According to DFT (PBEsol), orthorhombic Ca2Pd3 (Cmce) has a bulk modulus K of 79 GPa.
According to DFT (PBEsol), monoclinic MnCo4Ni8 (C2/m) has an electronic DOS in a window of about ±0.4 eV centered on the Fermi energy of 1.276 states/eV per atom, a spin polarization P close to the Fermi level of -44.39 %, a VRH shear modulus G of 111.4 GPa, a Young's modulus (Voigt–Reuss–Hill average) of 283.8 GPa, a maximum site-projected spin moment of 2.832 μ_B and a ν (Hill average) of 0.274.
According to r2SCAN meta-GGA, the (10-11) surface of Ta3C2 (R-3c) (4.5 Å film) has a mean nearest-neighbour (NN) spacing of 2.072 Å, an extent of the slab's atomic coordinates along the surface normal of 3.240 Å and a minimum distance between any two atoms of 2.043 Å.
At the HSE06 hybrid DFT level, the hexagonal V2ZnN (10-10) surface (P6_3/mmc) (thickness t = 9.9 Å) shows an electron work function of 4.1 eV.
At the HSE12 level, trigonal ordered PtS0.5Se1.25Te0.25 (P3m1) shows an electronic DOS in a window of about ±0.4 eV centered on the Fermi energy of 0.166 states/eV per atom.
At the r2SCAN meta-GGA level, a neutral Au-on-Ni antisite in Mg4NiAu2 (R-3m) (28-atom cell, from the pure elements) shows an E_form of -1.0 eV.
According to r2SCAN meta-GGA, La5YP2S4 (P1) has a D_calc of 5.282 g/cm^3, a mean nearest-neighbour (NN) spacing of 2.882 Å, a length of lattice vector a of 7.206 Å, a b-axis lattice constant of 7.208 Å, a lattice parameter c of 7.212 Å and a mean bond length at the Y site for 6-fold coordination of 2.858 Å.
At the DFT (PBEsol) level, the tetragonal PtNi2CuAl2 (110) surface (P4mm) (thickness t = 4.1 Å) shows an electron work function of 5.0 eV.
According to r2SCAN meta-GGA, tetragonal CaZn6Ge2 (P4/mmm) has a volume of 17 A^3/atom.
According to HSE06 hybrid DFT, the neutral barium vacancy in tetragonal Ba2CuWO6 (I4/mmm) (calculated in a cell of 30 atoms) has a theoretical ε(lowest unoccupied) − ε(highest occupied) of 0.000 eV, a total spin magnetic moment of the cell of 1.003 μ_B and a maximum site-projected spin moment of 0.705 μ_B.
According to SevenNet-l3i5+D3(BJ) (machine-learned potential), monoclinic NiSb7Te6 (C2/m) (closely spaced impurity pair) (remark: doubtful) has a pair interaction energy E_int (negative values indicate attraction) of 0.275 eV.
At the PBEsol+DMFT level, the cubic Co2GaGe (110) surface (Fm-3m) (thickness t = 4.0 Å) shows a maximum long-time d-shell magnetic moment in the paramagnetic phase of 0.535 μ_B, a largest instantaneous d-shell magnetic moment of 1.473 μ_B and a QP mass enhancement of 2.001.
At the HSE06 hybrid DFT level, a neutral Mg vacancy in a sheet of MgSn3O4 (32-atom cell, from the pure elements) shows an E_form of 5.0 eV.
At the HSE06 hybrid DFT level, the (11-20) surface of Nb2AuC (R3m) (4.7 Å film) shows a theoretical band-gap energy of 0.0 eV.
At the MS-B86bl level, the tetragonal ZrIn3 (100) surface (I4/mmm) (thickness t = 6.3 Å) shows an electron work function of 4.0 eV.
At the r2SCAN meta-GGA level, silver incorporated on the platinum sublattice in triclinic Ca3PtZn3 (P-1) (1 of 4 replaced) shows an electronic DOS in a window of about ±0.4 eV centered on the Fermi energy of 0.580 states/eV per atom.